Hg2MgTe4Zn in P3m1 by mTASK -> effective mass of electrons 0.09 m₀
CaCl6SbTl in P312, at the lattice parameters of CsCaSbCl6 by TASK (remark: doubtful) -> effective mass of electrons 2.04 m₀
S4VY in I4_1/a by TASK -> effective mass of electrons 1.55 m₀
CaCu4O4Sr in I-4m2, shear strain of +4.5% between the [100] and [001] directions by PBEsol -> effective mass of electrons 0.26 m₀
CaSe in R-3m by LAK -> effective mass of electrons 0.37 m₀
LiInGeSe4 in I-4 by HSE06 -> effective mass of electrons 0.23 m₀
Hf2S6Se4Sn3 in P3m1, pressurized to 2 GPa by HSE06+D3 -> effective mass of electrons 0.50 m₀
Al2SSe2 in I4_1md, -1.2% uniaxial deformation along [110] by r2SCAN -> effective mass of electrons 0.42 m₀
CH4N2S in P2_1/c, pressurized to 4 GPa by HISS -> effective mass of electrons 1.28 m₀
AgAlS2 in Pna21, -1.5% uniaxial strain along [001] by optB88-vdW -> effective mass of electrons 0.23 m₀
Ruddlesden-Popper Ba2O4Zr, shear strain of +1.5% between the [001] and [100] directions by vdW-DF2 (remark: doubtful) -> effective mass of electrons 0.60 m₀
AsHLi2S4 in P1 by r2SCAN -> effective mass of electrons 1.02 m₀
CS14 in R-3m by rev-vdW-DF2 -> effective mass of electrons 0.52 m₀
rhombohedral S by LDA (remark: doubtful) -> effective mass of electrons 0.64 m₀
CuGaSTe in Cc by AM05 -> effective mass of electrons 0.09 m₀
CdSeTe4Zn4 in Imm2 by SG4 -> effective mass of electrons 0.08 m₀
Mg7S5SeTe in R3m by PBEsol -> effective mass of electrons 0.24 m₀
InGaO3 in Cmc21 by LAK -> effective mass of electrons 0.26 m₀
Al3O7P in R3m by PBEsol+D3(BJ) -> effective mass of electrons 0.43 m₀
HfIn2MgN4 in P2/m by r2SCAN -> effective mass of electrons 0.30 m₀
As2AuBa4Cu in P4/mmm by HSE06 -> effective mass of electrons 0.16 m₀
h-BN in P6_3/mmc, [1-100] axis strained by +1.5%, remaining dimensions unchanged by rev-vdW-DF2 -> effective mass of electrons 0.52 m₀
O6Sc2Sr3 in I4/mmm by optB88-vdW -> effective mass of electrons 1.36 m₀
C10H12P2O4 in P-1 by r2SCAN+D3(BJ) -> effective mass of electrons 1.54 m₀